MgCa2Zn2O5 (R3m); MACE-MPA-0 (machine-learned potential); heat of formation: -2.26 eV per atom
MgTm$_2$Fe$_2$ (P4/mbm); PBE; heat of formation: -0.03 eV per atom